{"compound": "reaction SbCl2I(g) → SbCl2(g) + I(g)", "method": "CCSD(T)//ωB97X-D3(BJ)", "remark": "not checked against measurements", "bond dissociation energy at 0 K [eV]": 2.10}
{"compound": "HCl on Si-terminated tetragonal MoSi2(112)", "method": "optB88-vdW//rev-vdW-DF2", "remark": "the same calculation in rev-vdW-DF2 missed its lab check", "adsorption energy (negative if bound) [eV]": -0.30}
{"compound": "amorphous indium gallium zinc oxide with an atomic ratio of In:Ga:Zn = 2:2:1", "system": "In atom (with a share of the trapped electrons; neighbours O at 2.06, 2.14, 2.20 and 2.28 Å; nearest metal In at 2.74 Å; 3.97 Å from the defect) at interstitial H (charge -1; as a hydroxyl; nearest metals In at 2.6 Å, Ga at 2.7 Å, In at 2.8 Å, In at 2.9 Å and In at 2.9 Å)", "method": "HSE06 on r²SCAN geometries", "remark": "such values missed their lab check, which had only other elements; a learned potential made the glass; the structure isn't a minimum in HSE06; metals trap two of the electrons, and in HSE06 such forms are almost never as stable as charge +1; includes a lasting rearrangement of the glass; the sign means little, as η is near 1", "quadrupole coupling C_Q of ¹¹⁵In [MHz]": -118, "field-gradient asymmetry η": 0.92}
{"compound": "amorphous SiO2 with 2.1 OSiMe3 and 2.1 OH per nm²", "system": "O atom (in O4Ru; bonded to Ru, and to Si of the surface) of reacted RuO4 (turned into CH3O4Ru (with CH3 from the slab, on Si)), coverage 0.69 per nm²", "method": "r²SCAN on r²SCAN+rVV10 geometries", "remark": "one small patch, and a learned potential made the glass; the surface is metastable, as it has a lower form; other products may be lower", "Bader charge of O (ground state) [e]": -1.21, "Bader charge of O (with the core hole, counting its charge) [e]": -0.76, "adsorbate's gain of Bader electrons with the core hole (which overstates the charge transfer)": 0.23}
{"compound": "Al_Ga accompanied by added F near the interface of an a-SiO2 layer on a-InGaZnO4 (model #2)", "system": "2.3 Å into the amorphous InGaZnO4 from interface 1", "method": "r2SCAN", "remark": "one site in one model; includes a wider rearrangement of the stack; its depth differs with its charge; not checked against measurements", "binding energy (positive if bound) relative to interstitial F 7.0 Å into the amorphous InGaZnO4 (Fermi level at the VBM of amorphous InGaZnO4) [eV]": 0.11}
{"compound": "the product complex of the gas-phase protolysis Ru(EtCp)(dmpd) + CH3OH → Ru(CH3O)(EtCp) + Hdmpd", "system": "singlet; Hdmpd: 2,4-dimethyl-1,3-pentadiene, dmpd: 2,4-dimethylpentadienyl", "method": "ωB97X-D3(BJ)", "entropy at 298 K and 1 bar relative to the separated reactants [J/(mol K)]": -179.0, "total Hirshfeld charge on the first reactant's atoms [e]": 0.30}
{"compound": "gas-phase reaction Hf(iBu)Cl3 → HfCl3 + iBu", "method": "r²SCAN-D4//PBE0-D3(BJ)", "remark": "not checked against measurements", "bond dissociation enthalpy at 298 K [kJ/mol]": 288.9}
{"compound": "W", "space_group": "Im-3m, no. 229", "system": "[001] step on the (110) surface, unreconstructed, one layer high, from the vicinal (210) surface with terraces 6.7 Å wide, for the W atom with 13 neighbours within 3.28 Å", "method": "PBEsol", "outward displacement from the bulk site (normal to the vicinal surface) [Å]": 0.02, "mean change in its bond lengths from the bulk [%]": -0.6, "centre of its occupied d states (relative to the Fermi level) [eV]": -3.04}
{"compound": "an extra Ir atom in amorphous Si3N4", "system": "charge +2, Fermi level at mid-gap, mean over cells' lowest sites", "method": "r2SCAN", "remark": "not checked against measurements; a learned potential made the glass; the guest binds to a flaw of the glass in some cells", "solution energy (against bulk Ir) [eV]": 4.42, "solution energy (against a free Ir atom) [eV]": -2.69}
{"compound": "gas-phase dissociative electron attachment e⁻ + WCp2H → WCp2 + H⁻", "method": "B2GP-PLYP-D3(BJ)//ωB97X-D3(BJ)", "remark": "not checked against measurements", "thermochemical threshold energy at 0 K [eV]": 2.54}
{"compound": "gas-phase H⁻ elimination from CHCl3⁻ (a complex of weakly interacting fragments) to form CCl3", "method": "ωB97M-V//ωB97X-D3(BJ)", "remark": "not checked against measurements", "dissociation energy at 0 K [eV]": 4.16}
{"compound": "gas-phase dissociative ionization e⁻ + Ti(C5Me5)(OMe) → Ti(OMe)⁺ + C5Me5 + 2 e⁻", "method": "ωB97M-V//ωB97X-D3(BJ)", "remark": "not checked against measurements", "thermochemical threshold energy at 0 K [eV]": 10.36}
{"compound": "substitutional Ru at the Si site 4.9 Å below the Ni/Si-terminated NiSi(111) surface", "system": "axes b < a < c", "method": "r²SCAN+rVV10 on rescaled rev-vdW-DF2 geometries", "remark": "the same calculation in rev-vdW-DF2 missed its lab check on pure metals", "substitution energy (Ru taken from solid Ru, Si returned to solid Si) [eV]": 2.55}
{"compound": "MgO", "space_group": "Fm-3m, no. 225", "system": "point defect Pt(i)", "method": "DD-RSH-CAM", "remark": "a lower state may be missing; a further charge may be stable; this method missed its lab check", "lowest stable charge [e]": 0.00}
{"compound": "rock-salt NTi", "system": "migration of the P(N)–Va(N) pair, path: the lowest for long-range travel", "method": "RPBE", "remark": "not checked against measurements", "migration barrier [eV]": 3.18}
{"compound": "c-In2O3", "system": "point defect Fe(In), charge +1, spin 2, on the In site with 6 O at a mean 2.19 Å, about C2 symmetry, nucleus: In with 6 O at 2.12 to 2.29 Å, 3.33 Å from the atom with the most spin, mean of 2 alike", "method": "HSE06", "remark": "the isotropic part lacks core polarization", "principal ¹¹⁵In hyperfine value (smallest in size) [MHz]": 14.4, "principal ¹¹⁵In hyperfine value (middle in size) [MHz]": 14.4, "principal ¹¹⁵In hyperfine value (largest in size) [MHz]": 17.8}